Nb3W2SiB2 (Fmm2)
functional: r2SCAN
volume: 13.5 Å³ per atom

Nb<sub>3</sub>Ru<sub>7</sub>O<sub>20</sub> (P2<sub>1</sub>/m, no. 11)
functional: r2SCAN
mass density: 6.61 g/cm3
formation energy with respect to competing phases: 34 meV per atom
atomisation energy per atom: 5.73 eV atom⁻¹
density of states at the Fermi energy: 0.28 per eV per atom

Pt<sub>2</sub>Ni<sub>4</sub>W<sub>2</sub>V (Immm, no. 71)
functional: r2SCAN
elastic shear modulus: 114 GPa
elastic modulus: 300 GPa

IrCo<sub>3</sub> (Amm2, no. 38)
functional: r2SCAN
max. atomic moment: 2.03 Bohr magnetons
saturation magnetization: 1.54 T
absolute value of the spin polarization at E<sub>F</sub>: 49 %
magnetic energy difference ΔE = E<sub>other</sub> − E<sub>FM</sub> (lowest-energy other order): 111 meV per magnetic atom

HfGeO4 (I41/a)
functional: HSE06
calculated direct band gap: 6.40 eV
mass density: 8.46 g/cm3
formation energy with respect to competing phases: -17 meV per atom

VSiO<sub>9</sub>P<sub>2</sub> (P4/ncc, no. 130)
functional: r2SCAN+U
incompressibility: 36 GPa

TiSi(410) slab (Pnma, no. 62)
functional: r2SCAN
work function Φ: 4.45 eV

Mn<sub>4</sub>Y<sub>3</sub>CaSrK<sub>3</sub>O<sub>16</sub> (P2<sub>1</sub>, no. 4)
functional: r2SCAN
mass density: 4.71 g/cm3
atomisation energy per atom: 5.45 eV atom⁻¹

AlSc<sub>12</sub>Se<sub>16</sub> (P-4m2, no. 115)
functional: r2SCAN
calculated bandgap energy: 0.00 eV

Sn8TeS7 (R3)
functional: r2SCAN+rVV10
magnetization M: 0.00 μB per atom

GaIr<sub>4</sub>Ta<sub>3</sub> (P2/m, no. 10)
functional: r2SCAN
incompressibility: 273 GPa

Au<sub>2</sub>OsTa<sub>4</sub> (I4/mmm, no. 139)
functional: r2SCAN
magnetization M: 0.00 μB per atom

Zn<sub>2</sub>Be<sub>11</sub>Pd<sub>13</sub> (Cmmm, no. 65)
functional: PBEsol
elastic shear modulus: 63 GPa
elastic modulus: 171 GPa

Pd<sub>4</sub>Zr<sub>4</sub>Hf<sub>3</sub> (P4/nmm, no. 129)
functional: PBEsol
magnetization M: 0.00 μB per atom

Ti3SiN2 (P63/mmc)
functional: r2SCAN
incompressibility: 219 GPa

CsZn2ScS4 (P-3m1)
functional: r2SCAN+rVV10
formation enthalpy: -1.46 eV atom⁻¹

Ni<sub>4</sub>GdLa<sub>3</sub>(0001) slab (P3m1, no. 156)
functional: r2SCAN
surface energy γ: 0.46 J m-2

Sc<sub>7</sub>SrAs<sub>4</sub>S<sub>4</sub> (Pmmm, no. 47)
functional: r2SCAN
surface energy of the most stable facet and termination: 0.54 J m-2
WF of the most easily formed facet in its most stable termination: 1.76 eV

TiO2 (I4/mmm)
functional: r2SCAN+U
calculated bandgap energy: 3.33 eV
experiment: TiO2 (phase not stated): band gap = 3.03 eV (0 K, direct)

CuBiI<sub>4</sub> (P4<sub>1</sub>22, no. 91), H<sub>i</sub>
functional: the study of a defect (r2SCAN+rVV10, against HSE06's band edges)
defect formation energy for a midgap Fermi level, minimized over the allowed atomic chemical potentials: 1.58 eV
formation energy of H_i⁺ at the VBM: 0.58 eV

Cr2RhO6 (P42/mnm)
functional: r2SCAN
incompressibility: 253 GPa

Zn<sub>4</sub>Li<sub>3</sub>AsS<sub>8</sub>(001) slab (P-4, no. 81)
functional: r2SCAN
surface energy γ: 0.52 J m-2

Zr<sub>14</sub>N<sub>19</sub> (C2/m, no. 12)
functional: r2SCAN
formation enthalpy: -1.74 eV atom⁻¹

PbO (Ibam, no. 72)
functional: r2SCAN
incompressibility: 19 GPa
experiment: PbO (phase not stated): bulk modulus = 23.1 GPa

Bi<sub>2</sub>PbCaTe<sub>5</sub> (P3m1, no. 156)
functional: r2SCAN
magnetization M: 0.00 μB per atom

VLiF<sub>6</sub> (P-31c, no. 163)
functional: r2SCAN+U+rVV10
barrier height for layer gliding: 1.73 meV Å⁻²

SrBaTeS(11-20) slab (R3m, no. 160)
functional: r2SCAN
remark: on (11−20), next to Ba, S and Sr
activation barrier E<sub>a</sub> for dissociative adsorption of H<sub>2</sub>(g) calculated with the r2SCAN functional: 0.59 eV
activation barrier E<sub>a</sub> for H<sub>2</sub>(ads) dissociation calculated with the r2SCAN functional: 0.73 eV
TS energy for H<sub>2</sub> bond scission calculated with the r2SCAN meta-GGA: 0.59 eV
H<sub>2</sub> dissociated-state energy with the fragments next to each other (r2SCAN meta-GGA): 0.56 eV

InSb-I(311) slab
functional: r2SCAN+rVV10
surface energy γ: 0.64 J m-2

Mg<sub>5</sub>Y<sub>6</sub>Si<sub>4</sub> (Immm, no. 71)
functional: r2SCAN
volume: 24.4 Å³ per atom

Ti4Re3Pd (P4/mmm), (312) surface
functional: r2SCAN
surface energy γ: 2.98 J m-2

TaTiO<sub>3</sub>F<sub>3</sub> (Pnma, no. 62)
functional: r2SCAN+rVV10
magnetization M: 0.00 μB per atom

Sn<sub>8</sub>HgSr<sub>15</sub>O<sub>32</sub> (Pm, no. 6)
functional: r2SCANh
calculated band gap with SOC: 3.66 eV
mass density: 5.99 g/cm3
formation energy with respect to competing phases: 28 meV per atom